Computed values

Within r2SCAN, a defect pair of a Zn-on-Al substitution and the H interstitial (Zn_Al–H_i) in wurtzite aluminum nitride in P63mc (spin state with total moment 1 μB for defect charge +1 and 0 μB for defect charge 0) (remark: one charge would lose its carrier to a band; from an extrapolated curve; such barriers missed their lab check, and real ones can be far lower) is found to have a non-radiative hole-capture barrier by Marcus theory, starting from charge state 0 of 0.19 eV.
A Nb-on-Zr substitution (Nb_Zr) in baddeleyite (zirconia) (spin state with total moment 0 μB for defect charge +1 and 1 μB for defect charge 0) was studied in DD-r2SCAN (remark: such barriers missed their lab check, and real ones can be far lower), where its Marcus barrier for electron capture in charge state +1 equals 0.24 eV.
Within HISS, a defect pair of a Zr-on-Si substitution and the Li interstitial (Zr_Si–Li_i) in α-quartz silica in P3221 (spin state with total moment 0 μB for defect charge +1 and 1 μB for defect charge 0) (remark: such barriers missed their lab check, and real ones can be far lower) is found to have a Marcus barrier for electron capture in charge state +1 of 0.14 eV.
Within HISS, a Zn-on-Ti substitution (Zn_Ti) in anatase titanium dioxide (spin state with total moment 2 μB for defect charge +2 and 1 μB for defect charge +1) (remark: the same atoms are lower as another defect; from an extrapolated curve; such barriers missed their lab check, and real ones can be far lower) is found to have a Marcus barrier for electron capture in charge state +2 of 0.49 eV.
A defect pair of a P-on-C substitution and a Ti-on-Si substitution (P_C–Ti_Si) in 4H-silicon carbide in P63mc (on the quasi-cubic site of C and the quasi-cubic site of Si, net spin 0 μB at charge +1 and 1 μB at charge 0) was studied in HISS (remark: such barriers missed their lab check, and real ones can be far lower), where its Marcus barrier for electron capture in charge state +1 equals 0.35 eV and its non-radiative hole-capture barrier by Marcus theory, starting from charge state 0 equals 2.34 eV.
A Cr-on-In substitution (Cr_In) in zincblende indium phosphide in F-43m (spin state with total moment 3 μB for defect charge 0 and 4 μB for defect charge -1) was studied in HSE06 (remark: such barriers missed their lab check, and real ones can be far lower), where its Marcus barrier for electron capture in charge state 0 equals 0.18 eV and its non-radiative hole-capture barrier by Marcus theory, starting from charge state -1 equals 0.45 eV.
A C-on-La substitution (C_La) in A-lanthanum oxide (spin state with total moment 1 μB for defect charge +2 and 0 μB for defect charge +1) was studied in DD-r2SCAN (remark: the same atoms are lower as another defect; from an extrapolated curve; such barriers missed their lab check, and real ones can be far lower), where its Marcus barrier for electron capture in charge state +2 equals 2.46 eV.
A defect pair of Pt at a substitutional site and the C interstitial (Pt_Si–C_i) in diamond cubic silicon in Fd-3m (spin state with total moment 0 μB for defect charge 0 and 1 μB for defect charge -1, metastable form of the defect at charge 0) was studied in r2SCAN (remark: the same atoms are lower as another defect; a lower electronic state was found; the carrier changes its orbital on the way; such barriers missed their lab check, and real ones can be far lower), where its Marcus barrier for electron capture in charge state 0 equals 0.04 eV.
Within r2SCAN, a Be-on-Ga substitution (Be_Ga) in β-gallium oxide (on Ga bonded to 4 O at 1.84 Å on average, magnetization 1 μB per cell at charge 0 and 0 μB per cell at charge -1) (remark: from an extrapolated curve; such barriers missed their lab check, and real ones can be far lower) is found to have a Marcus barrier for electron capture in charge state 0 of 0.75 eV.
Within HSE06, C on O's site in HfO2 in Pca21 (on the O site with 4 Hf neighbours at a mean 2.18 Å, net spin 0 μB at charge +6 and 1 μB at charge +5, in a metastable form at charge +6) (remark: it has rearranged away from the named sites; one charge is never the lowest (negative U); an unsure charge correction; other motions may carry the capture; a lower structure may be missing; such barriers missed their lab check, and real ones can be far lower) is found to have a Marcus barrier for electron capture in charge state +6 of 0.49 eV.
Ir on Zn's site in wurtzite ZnO in P63mc (net spin 2 μB at charge +1 and 3 μB at charge 0) was studied in r2SCAN (remark: one charge would lose its carrier to a band; one vibration describes it poorly; from an extrapolated curve; such barriers missed their lab check, and real ones can be far lower), where its Marcus barrier for electron capture in charge state +1 equals 0.35 eV and its non-radiative hole-capture barrier by Marcus theory, starting from charge state 0 equals 0.00 eV.
Within HISS, a B vacancy (V_B) in h-boron nitride in P63/mmc (spin state with total moment 2 μB for defect charge -1 and 1 μB for defect charge -2) (remark: other motions may carry the capture; one vibration describes it poorly; such barriers missed their lab check, and real ones can be far lower) is found to have a Marcus barrier for electron capture in charge state -1 of 0.09 eV.
A Rh-on-Ga substitution (Rh_Ga) in zincblende gallium phosphide (spin state with total moment 2 μB for defect charge 0 and 3 μB for defect charge -1, metastable form of the defect at charge 0) was studied in DD-r2SCAN (remark: such barriers missed their lab check, and real ones can be far lower), where its Marcus barrier for electron capture in charge state 0 equals 2.19 eV and its non-radiative hole-capture barrier by Marcus theory, starting from charge state -1 equals 0.88 eV.
A defect pair of a Ti-on-In substitution and an In vacancy (Ti_In–V_In) in cubic indium oxide (In sites: CN = 6 to O, d_avg = 2.18 Å, and CN = 6 to O, d_avg = 2.19 Å, M = 1 μB (q = -1), 0 μB (q = -2), metastable at q = -1) was studied in DD-r2SCAN (remark: one charge is never the lowest (negative U); the host also self-traps holes; such barriers missed their lab check, and real ones can be far lower), where its non-radiative hole-capture barrier by Marcus theory, starting from charge state -2 equals 0.16 eV.
Within DD-r2SCAN, a defect pair of a C-on-Al substitution and an O vacancy (C_Al–V_O) in corundum (alumina) (spin state with total moment 1 μB for defect charge 0 and 2 μB for defect charge -1) (remark: it has rearranged away from the named sites; one charge is never the lowest (negative U); the same atoms are lower as another defect; one vibration describes it poorly; other motions may carry the capture; the carrier moves to other atoms on the way, and a lower barrier may exist; such barriers missed their lab check, and real ones can be far lower) is found to have a Marcus barrier for electron capture in charge state 0 of 0.24 eV.
Al on Y's site in cubic Y2O3 in Ia-3 (on the Y site with 6 O neighbours at a mean 2.28 Å, net spin 1 μB at charge +1 and 0 μB at charge 0) was studied in DD-r2SCAN (remark: the host also self-traps holes; such barriers missed their lab check, and real ones can be far lower), where its non-radiative hole-capture barrier by Marcus theory, starting from charge state 0 equals 0.02 eV.
A defect pair of a Mg-on-Hf substitution and the H interstitial (Mg_Hf–H_i) in ordered Hf0.5Zr0.5O2 in Pc (spin state with total moment 1 μB for defect charge -2 and 0 μB for defect charge -3) was studied in HSE06 (remark: one charge is never the lowest (negative U); the pair isn't bound at some charges; one vibration describes it poorly; the host also self-traps holes; from an extrapolated curve; such barriers missed their lab check, and real ones can be far lower), where its non-radiative hole-capture barrier by Marcus theory, starting from charge state -3 equals 0.03 eV.
A P-on-O substitution (P_O) in rutile tin dioxide in P42/mnm (spin state with total moment 0 μB for defect charge +7 and 1 μB for defect charge +6, metastable form of the defect at charge +6) was studied in HSE06 (remark: it has rearranged away from the named sites; one charge is never the lowest (negative U); an unsure charge correction; from an extrapolated curve; such barriers missed their lab check, and real ones can be far lower), where its Marcus barrier for electron capture in charge state +7 equals 0.19 eV and its non-radiative hole-capture barrier by Marcus theory, starting from charge state +6 equals 0.13 eV.
A defect pair of a Ga-on-Zn antisite defect and an In vacancy (Ga_Zn–V_In) in IGZO (InGaZnO4) in P2/m (cation-ordered model, 6-fold O-coordinated In site, mean neighbour distance 2.19 Å, spin moment 1 μB at charge -1 and 0 μB at charge -2) was studied in r2SCAN (remark: from an extrapolated curve; such barriers missed their lab check, and real ones can be far lower), where its Marcus barrier for electron capture in charge state -1 equals 0.36 eV, its classical barrier to hole trapping by the defect in charge state -2, from configuration-coordinate curves equals 0.00 eV and its non-radiative hole-capture barrier by Marcus theory, starting from charge state -2 equals 0.00 eV.
Within HISS, Au at a substitutional site (Au_C) in diamond (carbon) (spin state with total moment 1 μB for defect charge +2 and 2 μB for defect charge +1) (remark: the spin is unsure; such barriers missed their lab check, and real ones can be far lower) is found to have a non-radiative hole-capture barrier by Marcus theory, starting from charge state +1 of 0.34 eV.
P on Ge's site next to a vacancy of Ge in zinc-blende SiGe in F-43m (an ordered alloy, net spin 0 μB at charge +1 and 1 μB at charge 0, in a metastable form at charge 0) was studied in r2SCAN (remark: the same atoms are lower as another defect; such barriers missed their lab check, and real ones can be far lower), where its Marcus barrier for electron capture in charge state +1 equals 1.09 eV, its classical barrier to hole trapping by the defect in charge state 0, from configuration-coordinate curves equals 0.02 eV and its non-radiative hole-capture barrier by Marcus theory, starting from charge state 0 equals 0.02 eV.
O on As's site next to a vacancy of As in zinc-blende GaAs in F-43m (net spin 0 μB at charge +2 and 1 μB at charge +1, in a metastable form at charge +2) was studied in HSE06 (remark: one charge is never the lowest (negative U); one vibration describes it poorly; such barriers missed their lab check, and real ones can be far lower), where its Marcus barrier for electron capture in charge state +2 equals 0.10 eV, its classical barrier to hole trapping by the defect in charge state +1, from configuration-coordinate curves equals 0.01 eV and its non-radiative hole-capture barrier by Marcus theory, starting from charge state +1 equals 0.00 eV.
Within r2SCAN, a defect pair of a Ca-on-Ga substitution and a Si-on-Ga substitution (Ca_Ga–Si_Ga) in wurtzite gallium nitride (spin state with total moment 1 μB for defect charge +1 and 0 μB for defect charge 0) (remark: one charge would lose its carrier to a band; from an extrapolated curve; such barriers missed their lab check, and real ones can be far lower) is found to have a non-radiative hole-capture barrier by Marcus theory, starting from charge state 0 of 0.13 eV.
Within HSE06, a Sb-on-B substitution (Sb_B) in zincblende boron arsenide (spin state with total moment 0 μB for defect charge +2 and 1 μB for defect charge +1) (remark: such barriers missed their lab check, and real ones can be far lower) is found to have a Marcus barrier for electron capture in charge state +2 of 1.61 eV and a classical barrier to hole trapping by the defect in charge state +1, from configuration-coordinate curves of 2.26 eV.
Pd on Cd's site in zinc-blende CdTe in F-43m (net spin 2 μB at charge 0 and 1 μB at charge -1) was studied in HSE06 (remark: such barriers missed their lab check, and real ones can be far lower), where its Marcus barrier for electron capture in charge state 0 equals 0.42 eV and its non-radiative hole-capture barrier by Marcus theory, starting from charge state -1 equals 0.39 eV.
Within HISS, a Te vacancy (V_Te) in zinc telluride (ZnTe) in F-43m (spin state with total moment 1 μB for defect charge +1 and 0 μB for defect charge 0) (remark: one charge is never the lowest (negative U); one vibration describes it poorly; other motions may carry the capture; from an extrapolated curve; such barriers missed their lab check, and real ones can be far lower) is found to have a Marcus barrier for electron capture in charge state +1 of 0.08 eV.